Computed values

1. aluminium nitride, Zr_Al–Mg_Al complex, charge +1, spin 1/2, about Cs symmetry, nucleus: Al with 4 N at 1.87 to 1.91 Å, 1.91 Å from the atom with the most spin, mean of 2 alike: DD-PBE0 on HSE06 geometries quadrupole coupling eQVzz/h of ²⁷Al 5.96 MHz, net spin on the atom (in its Voronoi cell) -0.004 electrons
2. α-aluminum(III) oxide [R-3c, rhombohedral], La_Al–C_Al complex, charge 0, spin 1/2, about C1 symmetry, nucleus: Al with 6 O at 1.83 to 1.98 Å, 2.67 Å from the atom with the most spin: PBEsol on HSE06 geometries quadrupole coupling eQVzz/h of ²⁷Al 1.26 MHz, net spin on the atom (in its Voronoi cell) 0.010 electrons